compound  system  method  remark  result
V_O with 2 added H near the a-HfO2/a-In2O3 interface  1.3 Å from interface 1 on the amorphous In2O3 side  r²SCAN  one site in one model; the passivant doesn't stay bonded at the defect; this method missed its lab check  O–H separation at charge state +4 1.008 Å; harmonic-approximation O-H stretch wavenumber ν̃ at q = +4 2794 1/cm; anharmonic O-H stretch wavenumber, charge state +4 2307 1/cm; harmonic O-D stretch wavenumber at charge state +4 2034 1/cm; anharmonic O-D stretch wavenumber at charge state +4 1775 1/cm
AlN(0001) with 0.75 ML NH2 and 0.25 ML NH3 on the surface Al atoms, after the reaction N-H* + MoCl5 → N-MoCl4* + HCl  reaction MoCl4* + H2 → MoHCl3* + HCl, 1.00 nm² surface unit cell, gas-phase pressure of 10 Pa  transition-state theory on rev-vdW-DF2//r2SCAN+rVV10  not checked against measurements; the polar slab has an unscreened field; the precursor's own reaction is doubtful  log10 of net reaction events per site per second at 150 °C, disregarding competing reactions -12.8; log10 of net reaction events per site per second at 250 °C, disregarding competing reactions -9.7; log10 of net reaction events per site per second at 350 °C, disregarding competing reactions -7.7; log10 of net reaction events per site per second at 450 °C, disregarding competing reactions -6.2